Calculated properties

r2SCAN meta-GGA gives Zr₅Ir₃ [P6₃/mcm, hexagonal] a volumetric mass density of 11.10 g cm⁻³, an energy relative to the most stable decomposition products of 10 meV/atom, a cohesive energy E_c of 7.04 eV atom⁻¹ and a density of states at the Fermi energy of 0.83 per eV per atom.
r²SCAN+rVV10 gives Ag₂HgSnTeSe₃ [Cm, monoclinic] a volumetric mass density of 6.47 g cm⁻³, an energy relative to the most stable decomposition products of 33 meV/atom, a cohesive energy E_c of 2.87 eV atom⁻¹ and a density of states at the Fermi energy of 0.01 per eV per atom.
r2SCAN meta-GGA predicts that Nd₅Co₂O₁₂ (11-1) [C2/m, monoclinic] has a work function Φ of 4.50 eV.
r2SCAN meta-GGA predicts that Mg31Ru32AlP32 [Cm] has a total magnetic moment per atom of 0.00 μ_B/atom.
r2SCAN meta-GGA gives BaNiSi [P2₁/c, monoclinic] a total magnetic moment per atom of 0.00 μ_B/atom.
HSE06+D3 gives PbSnTeSe [R3m, rhombohedral] an average volume per atom of 29.1 A^3/atom.
r2SCAN meta-GGA predicts that Ti₃TaN [Pm-3m, cubic] has a total magnetic moment per atom of 0.00 μ_B/atom.
r2SCAN meta-GGA gives Re₂Fe₃Al₄ (20-1) [C2/m, monoclinic] a surface formation energy of 2.04 J/m2.
r2SCAN meta-GGA predicts that Sr₈Fe₃N₈ (201) [C2/m, monoclinic] has a surface formation energy of 0.74 J/m2.
DD-RSH-CAM with spin-orbit coupling predicts that AlTaO₄ [Pbcn, orthorhombic] has a calculated bandgap of 6.14 eV.
r²SCAN+rVV10 predicts that La₄InSb₂ [I-42d, tetragonal] has an average vacancy-set energy of 1.73 eV.
r²SCAN+rVV10 predicts that MgNbBr₆ (0001) [P-31c, trigonal] has a surface formation energy of 0.11 J/m2.